[TM] Os3Al (Fm-3m): volume = 13.9 Å³ per atom
[GGA-PBEsol] BiSc2LiO6 (R3), ordered, space group R3, 12% unlike pairs: formation energy = -2.35 eV per atom
[GGA-PBEsol] MgZnIn (C2/m): mean distance from the Mg site to its 16 nearest neighbours = 3.331 Å
[r²SCAN] Sc6C3N2 (R-3m): density = 3.292 g/cm³, mean distance to the nearest neighbour = 2.112 Å, lattice constant a = 3.705 Å, lattice constant c = 42.49 Å, mean distance from the Sc site to its first shell of neighbours = 2.148 Å